Simulation summary

compound; space group; method; remark; result
tetragonal TiThRbS4; P4/nmm; hybrid DFT (HSE06); -; average volume per atom 26.1 Å^3/atom
BaTi3Ga5; C2/m; DFT (r2SCAN); -; "mass per unit volume 5.81 g/cc; E_hull (compound itself excluded from the hull) 53 meV/atom; atomization energy per atom 3.86 eV/atom; total DOS at the Fermi energy 0.52 per eV per atom"
CsAg2F5; C2/c; hybrid DFT (HSE06); -; calculated minimum vertical gap between the valence and conduction bands 2.37 eV
cubic AgRu2Ge; Fm-3m; DFT (r2SCAN); -; "mass per unit volume 11.00 g/cc; E_hull (compound itself excluded from the hull) 427 meV/atom; atomization energy per atom 4.54 eV/atom; total DOS at the Fermi energy 0.91 per eV per atom"
hexagonal IrHfBa2O6; P6_3/mmc; DFT (r2SCAN); the magnetic order is undecided; "maximum atomic magnetic moment μ_max 0.36 μ_B; magnetic polarization J 0.00 T; Fermi-level spin polarization magnitude 0.00 %; lowest energy among non-FM spin configurations, referenced to FM -1 meV per magnetic atom"
MnCu4C2S2; P-1; r²SCAN+rVV10; -; "maximum atomic magnetic moment μ_max 4.14 μ_B; magnetic polarization J 0.00 T; Fermi-level spin polarization magnitude 0.00 %; lowest energy among non-FM spin configurations, referenced to FM -111 meV per magnetic atom"
monoclinic Ba2AsO4F; C2/m; DFT (r2SCAN); -; average volume per atom 16.7 Å^3/atom
orthorhombic Al3YS6; Ibam; DFT (r2SCAN); -; net magnetic moment μ 0.00 Bohr magnetons per atom
tetragonal Be2Zn2MgTe5; I-42d; r²SCAN+rVV10; -; formation energy from the elements -0.58 eV/atom
monoclinic RuZrNi2Cl12; Pc; r²SCAN+U+rVV10; -; "mass per unit volume 3.30 g/cc; E_hull (compound itself excluded from the hull) 14 meV/atom; total DOS at the Fermi energy 0.10 per eV per atom"
monoclinic TaMgO; Cm; DFT (r2SCAN); -; formation energy from the elements -1.94 eV/atom
orthorhombic V2B2O5; Pna2_1; r²SCAN+DMFT at 600 K, paramagnetic; -; "maximum DMFT instantaneous local moment √⟨m_z²⟩ 2.98 μ_B; largest long-lived local moment along one axis in paramagnetic DMFT 2.91 μ_B; PM-phase electronic gap within DMFT 3.0 eV"